Calculated properties

wurtzite AlN with Gd on 16.7% of the cation sites, (0001) film at +3% biaxial strain, one quasi-random Al40Gd8N48 cell, lowest unconstrained path found for polarization reversal in 48 formula units
functional: DFT (PBEsol)
remark: not checked against measurements
polarization reversal barrier: 52.5 meV per formula unit

surface step CCH2CH2CH(O)CHC* + O* → CCH2CHCH(O)CHC* + OH* on the (0001) face of ruthenium
functional: optB88-vdW//rev-vdW-DF2
remark: the same calculation in rev-vdW-DF2 missed its lab check
transition-state energy relative to the separately adsorbed reactants: 2.31 eV

gas-phase ion-pair formation e⁻ + SiMe(NMe2)3 → Si(NMe2)3⁺ + CH3⁻ + e⁻
functional: r2SCAN-D4//ωB97X-D3(BJ)
remark: not checked against measurements
thermochemical threshold at 0 K: 8.71 eV

hydroxylated monoclinic HfO2(-111), with 2.3 terminal OH and 2.3 bridging OH per nm², reaction O-H* + AlMe2Cl → O-AlMeCl* + CH4 (first ligand exchange), in-plane supercell area of 1.31 nm²
functional: transition-state theory on r2SCAN+rVV10
remark: this method missed its lab check on barriers
decadic logarithm of the unimolecular rate constant (s⁻¹) for reaction of the adsorbed complex at 100 °C: 5.8
decadic logarithm of the unimolecular rate constant (s⁻¹) for reaction of the adsorbed complex at 200 °C: 7.4
decadic logarithm of the unimolecular rate constant (s⁻¹) for reaction of the adsorbed complex at 300 °C: 8.4
decadic logarithm of the unimolecular rate constant (s⁻¹) for reaction of the adsorbed complex at 400 °C: 9.1

cubic aluminum antimonide, interstitial Ti atom (Ti_{i})
functional: HSE06 hybrid DFT
remark: a lower state may be missing; this method missed its lab check
lowest stable defect charge state: 0.00 e

methyl-functionalized amorphous SiO2 (model of SiOCH) with 2.8 Si-CH3/nm² and 1.4 OH/nm², reaction PhCOOH → C7H5O2* + H* (by O-H scission, opening one of the surface's Si-O bonds; PhCOOH = benzoic acid), A = 1.45 nm² per cell
functional: HSE06-D3(BJ)//r2SCAN+rVV10
remark: r2SCAN+rVV10 missed its lab check on barriers; one patch of a glass that a learned potential made; the slab may have a lower form
transition-state energy relative to the adsorbed state: 1.76 eV
transition-state energy relative to the separated reactants: 0.82 eV

isolated neutral Pd–Tl atom pair, lowest-energy electronic solution found, head-on encounter, energy as ECM
functional: scalar-relativistic Hartree-Fock
remark: not checked against measurements
distance of closest approach at 1000 eV: 0.755 Å
distance of closest approach at 3000 eV: 0.555 Å

gaseous CoCl2(NH2)⁺, sextet, cation of: amidodichlorocobalt
functional: PBE0-D3(BJ)//ωB97X-D3(BJ)
remark: the doublet is spin-contaminated, so the true gap may differ much
electronic energy difference, doublet minus sextet: 0.48 eV

pseudomorphic Ru overlayer on fcc Co(110)
functional: rev-vdW-DF2
remark: the same calculation in r2SCAN+rVV10 missed its lab check on wetting
formation energy per atom of monolayer 1 relative to the unstrained bulk metal (negative = wetting): 0.58 eV
energy cost per atom of growing monolayer 2 from strain-free bulk metal: 0.51 eV
energy cost per atom of growing monolayer 3 from strain-free bulk metal: 0.60 eV
surface energy change Δγ at 1 ML, with the film metal referenced to its bulk: 1.07 J/m²
Eb per atom at 1 ML vs. free atoms (positive = bound): 6.58 eV
subsurface burial energy of the first monolayer, per atom (negative if burial is favored): -0.01 eV

gaseous GaMe(OAc)⁺, singlet, cation of: (acetato)(methyl)gallium
functional: ωB97X-D3(BJ)
net Hirshfeld charge on the Ga atom: 0.87 e
total Hirshfeld charge of the methyl group: 0.09 e
Hirshfeld charge on the acetato ligand: 0.04 e

rutile TiO2 with 1 Y for Ti and 1 interstitial H in 16 formula units, lowest arrangement found, stress-free, space group P1, the ideal rutile cell's axes a ≤ b
functional: DFT (PBEsol)
remark: the same calculation in PBEsol on the r2SCAN+rVV10 structure missed its lab check; the rutile cell can't hold a distortion that may lower it
aa component of the electronic dielectric tensor: 6.78
high-frequency relative permittivity ε∞ in the b direction: 6.81
ε∞ (E ∥ c): 7.97

gaseous Ir(NO), name: nitrosyliridium
functional: ωB97M-V//ωB97X-D3(BJ)
ΔE_relax (cation, neutral geometry → cation geometry): -0.17 eV
E(anion, optimized) − E(anion, neutral geometry): -0.09 eV

I4/mmm Pt2Si(112) with 8.1 O atoms per nm², deposited at random and annealed, averaged over 2 independent structures, in-plane cell area 137 Å²
functional: r2SCAN + Boltzmann transport
remark: this method missed its lab check on pure metals
fraction of drift momentum lost in surface scattering, 1 - p (0 if specular): 0.939
surface-scattering contribution to the resistivity–thickness product per surface, thick-film limit, averaged over current directions: 28.15 μΩ cm nm
thickness-normalized surface resistivity contribution, Δρ·t per surface, thick film, [11-1] current direction: 24.22 μΩ cm nm
thickness-normalized surface resistivity contribution, Δρ·t per surface, thick film, [1-10] current direction: 32.03 μΩ cm nm

free-standing (110) film of 7 cation layers cut from zinc blende (F-43m) AlN, indices based on a 4.4 × 4.4 × 4.4 Å unit cell, bare surfaces
functional: one-shot HSE06 on r2SCAN+rVV10 orbitals and geometries
remark: not checked against measurements
surface energy per unit area (mean of both faces): 2.46 J/m²
E_rel (ref. bulk WZ, P63mc): 642.2 meV per cation
energy of the crystal that it was cut from relative to the bulk wurtzite (P63mc) phase: 51.4 meV per cation

rhodium aluminide in Pm-3m, freestanding [110]-oriented nanowire, 0.98 nm in diameter,, 24 atoms per unit cell, composition Al12Rh12
functional: PBEsol + non-self-consistent spin-orbit coupling on rescaled r2SCAN geometries
density of states at the Fermi level: 0.343 states/(eV atom)

wurtzite Zn0.67Mg0.33O with Sn on 2.08% of the cation sites and compensating vacancies on 2.08% of the cation sites, stress-free, one quasi-random Zn30Mg16SnO48 cell, single domain
functional: HSE06 hybrid DFT
remark: the same calculation in r2SCAN+rVV10 missed its lab check; uncertain, as one strain is very soft; linear only in small strains
piezoelectric coefficient d31: -8.0 pm/V
piezoelectric coefficient d15: -8.2 pm/V

gaseous PH2Cl⁻, doublet, anion of: chlorophosphine
functional: ωB97X-D3(BJ)
P–H distance (center to ligand): 1.417 Å
d(P–Cl): 2.845 Å
Cl-P-H bond angle (min.): 83 degrees
largest chlorine–phosphorus–hydrogen bond angle: 84 degrees
angle subtended at P by two H atoms: 93 degrees

gaseous Si(nBu)F3, name: butyltrifluorosilane
functional: ωB97M-V without VV10//ωB97X-D3(BJ)
remark: not checked against measurements
mean static electronic polarisability: 10.9 Å3

SiHFClI⁻(g) → SiHFCl⁻(g) + I(g)
functional: ωB97M-V//ωB97X-D3(BJ)
remark: not checked against measurements
energy change on dissociation at 0 K: 1.84 eV

decomposition of adsorbed Ir(cyclo[C(CH2)CHCHCHCH])(1,3-cyclohexadiene) to adsorbed Ir(1,3-cyclohexadiene) and adsorbed cyclo[C(CH2)CHCHCHCH] on the (211) surface of iridium, chd: 1,3-cyclohexadiene
functional: r2SCAN+rVV10//rev-vdW-DF2
remark: this method puts whole depositions too far uphill; a pose with a barely broken bond is lower
surface reaction energy ΔE, each adsorbate in its own cell: -0.76 eV

heavily beryllium-doped ZnO (P63mc, 2.78% of the zinc replaced, 1.2×10²¹ dopant atoms/cm³), periodic charge-neutral doping, pristine r2SCAN lattice constants, SOC not included
functional: HSE06 on r2SCAN geometries
remark: not checked against measurements
scattering potential of the dopant for conduction electrons (product of cell volume and r.m.s. matrix element, wave vector change 0.60 Å⁻¹, 1.05 eV from the band edge): 41 eV Å³

gaseous Se(OH)(OMe), name: hydroxo(methoxo)selenium
functional: ωB97X-D3(BJ)
shortest center-to-ligand Se-O distance: 1.770 Å
longest center-to-ligand Se–O distance: 1.784 Å
angle subtended at Se by two O atoms: 100 degrees

amorphous InGaZnO4, Zn atom (bonded to 4 O; to 5 O without the defect; 2.20 Å from the defect) at an O vacancy (charge +2; the missing O was bonded to 1 In, 1 Ga and 2 Zn; nearest metals Zn at 2.2 Å, Zn at 2.4 Å, In at 2.4 Å, Ga at 3.0 Å and In at 3.6 Å)
functional: LAK on r2SCAN geometries
remark: such values missed their lab check; a learned potential made the glass; includes a lasting rearrangement of the glass
⁶⁷Zn C_Q: 28.2 MHz

the reaction SiCH3* → CH3* + Si* on Si-terminated Mo3Si(110)
functional: harmonic transition-state theory on optB88-vdW//rev-vdW-DF2
remark: the same calculation in rev-vdW-DF2 missed its lab check on barriers
log10 of the forward rate constant in s⁻¹ at 200 °C: 1.0
log10 of the forward rate constant in s⁻¹ at 300 °C: 2.9
log10 of the forward rate constant in s⁻¹ at 400 °C: 4.3
log10(k_rev/s⁻¹) at 300 °C, per site at unit coverages: 4.0